At the HSE06@PBE level, an isolated sheet of ordered GeS₀.₅Se₀.₂₅Te₀.₂₅ [Pm, monoclinic] (2 layers) shows a calculated band gap of 0.57 eV.

According to HSE06, Hg₂MgS₂Se(112̄0) surface [P3m1, trigonal] (4.2 Å film) has a calculated band gap of 3.32 eV.